When Bi2Co2O7 in Fd-3m is calculated with r2SCAN+U, the spectral position of the reflectivity minimum is 520 nm and the reflectance R(λ_dip) is 19 %. When Sc9In3O2 in P-3m1 is calculated with r²SCAN, the interstitial electron count per f.u. is 0.40.